First-principles data

With HSE06 on r2SCAN geometries, we obtain for Si-site V impurity at the 90-degree Shockley partial dislocation in Si (Fd3̄m) (Burgers vector 1/6⟨112⟩, line along ⟨110⟩, glide plane (111), core structure: glide set, with the double-period reconstruction, one defect per 15.4 Å of line) (remark: the same calculation in r2SCAN missed its lab check) a dislocation binding energy of the defect with charge -1, positive if attractive of 0.99 eV and a dislocation binding energy of the defect with charge 0, positive if attractive of 1.06 eV.

Calculations on Co on Ge's site at the 30° Shockley partial in Ge (Fd-3m) (Burgers vector 1/6⟨112⟩, line along ⟨110⟩, glide plane (111), core structure: glide set, with its core atoms paired along the line, one defect per 16.1 Å of line) with HSE06 on r2SCAN geometries (remark: the same calculation in r2SCAN missed its lab check in Si; an electronic state is unsure) yield a dislocation binding energy for a Fermi level 0.11 eV above the valence band maximum, positive if attractive of 0.81 eV and a dislocation binding energy for a Fermi level 0.61 eV above the valence band maximum, positive if attractive of 0.45 eV.

With HSE06 on r2SCAN geometries, we obtain for V on Si's site at the C core of the basal 30° Shockley partial in SiC (P63mc) (4H polytype, Burgers vector 1/3⟨1-100⟩, line along ⟨11-20⟩, glide plane (0001), core structure: glide set, with its core atoms paired along the line, one defect per 12.3 Å of line) (remark: the same calculation in r2SCAN missed its lab check in Si) a dislocation binding energy for a Fermi level 0.46 eV above the valence band maximum, positive if attractive of 0.40 eV and a dislocation binding energy for a Fermi level 2.39 eV above the valence band maximum, positive if attractive of 0.55 eV.

With RPBE on PBEsol geometries, we obtain for Ag_Pt at the 60° 1/2⟨110⟩ dislocation in Pt (Fm3̄m) (b = 1/2⟨110⟩, line direction ⟨110⟩, slip plane (111), defect spacing of 8.3 Å along the line) (remark: the same calculation in r2SCAN missed its lab check in other metals) a dislocation binding energy Eb (Eb > 0 means attraction) of 0.24 eV.

With HSE06 on r2SCAN geometries, we obtain for Si replacing Ga at a mixed edge–screw threading dislocation with an a+c Burgers vector in GaN (P6₃mc) (slip vector 1/3⟨11-23⟩, slip plane (11̄00), line sense [0001], minimum-energy core found, single defect in a cell 10.4 Å long along the line) (remark: the same calculation in r2SCAN missed its lab check in Si; the core shifts or is rebuilt, so it depends on the defects' spacing; may not be converged with the cell's size) a dislocation binding energy of the defect with charge +1, positive if attractive of 1.02 eV.

Calculations on S_As at the As core of the 90° Shockley partial dislocation in GaAs (F4̄3m) (Burgers vector 1/6⟨112⟩, line along ⟨110⟩, glide plane (111), core structure: glide set, with the double-period reconstruction, one defect per 16.0 Å of line) with DFT-r2SCAN (remark: this method missed its lab check in Si; includes the potential of a charged line, which depends on the cell) yield a binding energy to the dislocation (positive = attractive) for a mid-gap Fermi level, charge state -1 at the core and +1 in the bulk of 0.79 eV and a dislocation binding energy of the defect with charge +1, positive if attractive of 0.09 eV.

With r2SCAN on PBEsol geometries, we obtain for Ag on Rh's site at the 1/2⟨110⟩ 60° dislocation in Rh (Fm-3m) (Burgers vector 1/2⟨110⟩, line along ⟨110⟩, glide plane (111), one defect per 8.0 Å of line) (remark: this method missed its lab check in other metals) a dislocation binding energy Eb (Eb > 0 means attraction) of 0.54 eV.

With DFT-PBEsol, we obtain for Al on Ir's site at the 1/2⟨110⟩ 60° dislocation in Ir (Fm-3m) (Burgers vector 1/2⟨110⟩, line along ⟨110⟩, glide plane (111), one defect per 8.1 Å of line) (remark: the same calculation in r2SCAN missed its lab check in other metals) a dislocation binding energy Eb (Eb > 0 means attraction) of 0.44 eV.

Calculations on interstitial hydrogen atom at the 1/2⟨111⟩ edge dislocation in W (Im3̄m) (b = 1/2⟨111⟩, line direction ⟨112⟩, slip plane (110), defect spacing of 7.7 Å along the line) with DFT-PBEsol (remark: the same calculation in r2SCAN missed its lab check) yield a dislocation binding energy Eb (Eb > 0 means attraction) of 0.89 eV.

Calculations on Al-site Pd impurity at the edge dislocation (b = 1/2⟨110⟩) in Al (Fm3̄m) (b = 1/2⟨110⟩, line direction ⟨112⟩, slip plane (111), defect spacing of 9.8 Å along the line) with DFT-PBEsol (remark: the same calculation in r2SCAN missed its lab check) yield a dislocation binding energy Eb (Eb > 0 means attraction) of 0.19 eV.

With RPBE on PBEsol geometries, we obtain for substitutional Ti on the Ta site at the 1/2⟨111⟩ screw dislocation in Ta (Im3̄m) (slip vector 1/2⟨111⟩, line sense along ⟨111⟩, one defect per 8.5 Å of dislocation length) (remark: the same calculation in r2SCAN missed its lab check) a dislocation binding energy Eb (Eb > 0 means attraction) of 0.15 eV.

Calculations on interstitial fluorine atom at the 1/2⟨110⟩ edge dislocation in Ni (Fm3̄m) (b = 1/2⟨110⟩, line direction ⟨112⟩, slip plane (111), defect spacing of 8.7 Å along the line) with RPBE (remark: the same calculation in r2SCAN missed its lab check) yield a dislocation binding energy Eb (Eb > 0 means attraction) of 1.53 eV.

With RPBE on PBEsol geometries, we obtain for substitutional Ir on the Mo site at the 1/2⟨111⟩ screw dislocation in Mo (Im3̄m) (slip vector 1/2⟨111⟩, line sense along ⟨111⟩, one defect per 8.1 Å of dislocation length) (remark: the same calculation in r2SCAN missed its lab check in other metals) a dislocation binding energy Eb (Eb > 0 means attraction) of 0.78 eV.

Calculations on N interstitial at the 1/3⟨11-20⟩(0001) edge dislocation in Ru (P6₃/mmc) (Burgers vector b = 1/3⟨11-20⟩, dislocation line ∥ ⟨1-100⟩, glide plane (0001), defect spacing along the line 9.3 Å) with r2SCAN on PBEsol geometries (remark: this method missed its lab check in other metals) yield a dislocation binding energy Eb (Eb > 0 means attraction) of 2.01 eV.

With HSE06 on r2SCAN geometries, we obtain for As on P's site at the In core of the 90° Shockley partial in InP (F-43m) (Burgers vector 1/6⟨112⟩, line along ⟨110⟩, glide plane (111), core structure: glide set, with the double-period reconstruction, one defect per 16.7 Å of line) (remark: the same calculation in r2SCAN missed its lab check in Si) a dislocation binding energy of the defect with charge 0, positive if attractive of 0.18 eV.